{"formula": "CoPtGeSi", "sg": "P21", "case": "(100) surface, 4.8 Å film", "xc": "GGA-PBE", "WF [eV]": 4.77}
{"formula": "TiNiGe2", "case": "(110) film, about 10 Å thick (on the ordered crystal's own axes)", "xc": "GGA-PBE", "WF [eV]": 4.45}
{"formula": "HfNi₂Si₂(100)", "sg": "I4/mmm", "case": "3.7 Å thick film", "xc": "GGA-PBEsol", "WF [eV]": 4.48}
{"formula": "ordered FeSe₀.₅Te₀.₅(100)", "sg": "Pmmn", "case": "3.9 Å thick film", "xc": "GGA-PBEsol", "WF [eV]": 4.50}
{"formula": "L10 CoPt(110)", "sg": "P4/mmm", "case": "9.4 Å thick film", "xc": "GGA-PBEsol", "WF [eV]": 5.23}
{"formula": "NiCu₅", "case": "slab cut parallel to the (010) plane, around 11 Å in thickness", "xc": "PW91", "WF [eV]": 4.67}
{"formula": "ReSTe", "sg": "P6₃mc", "case": "two-dimensional structure, 1-layer", "xc": "GGA-PBE", "remark": "doubtful", "WF [eV]": 3.70}
{"formula": "CaZrAl₂Pb₂(100)", "sg": "I4mm", "case": "8.5 Å thick film", "xc": "DFT-LDA", "WF [eV]": 3.77}
{"formula": "CoNiSi₄", "case": "slab cut parallel to the (112̄0) plane, thickness ≈ 9 Å, indexed as {110} in the underlying cubic cell, Pt substituted for the outermost Co", "xc": "GGA-PBEsol", "WF [eV]": 4.93}
{"formula": "WRh₃(0001)", "sg": "P6₃/mmc", "case": "4.3 Å thick film", "xc": "GGA-PBEsol", "WF [eV]": 5.22}
{"formula": "CoNiB(110)", "sg": "Fmmm", "case": "3.6 Å thick film", "xc": "GGA-PBEsol", "WF [eV]": 4.74}
{"formula": "GaAlN2", "case": "(110) film, about 10 Å thick ({100} on the underlying cubic axes), with In for the outermost Al", "xc": "DFT-LDA", "WF [eV]": 3.60}
{"formula": "FeCo₂Ni₃(110)", "sg": "P4mm", "case": "6.9 Å thick film", "xc": "r2SCAN meta-GGA", "WF [eV]": 4.61}
{"formula": "NbP", "sg": "P-6m2", "case": "(11-20) surface, 6.7 Å film", "xc": "DFT-LDA", "WF [eV]": 4.35}
{"formula": "TaNbC2", "sg": "P-6m2", "case": "(11-20) surface, 7.4 Å film", "xc": "r2SCAN meta-GGA", "WF [eV]": 4.12}
{"formula": "Fe4Ni", "sg": "I4/mmm", "case": "(001) surface, 7.1 Å film", "xc": "revPBE", "WF [eV]": 3.14}